{"compound": "Mg2 Ra1 Se3", "space_group": "No. 71", "method": "HSE06", "computed smallest direct band-gap energy E_g,dir [eV]": 2.92, "computed energy gap including spin-orbit interaction [eV]": 2.60, "computed minimum vertical band gap in the presence of SOC [eV]": 2.85}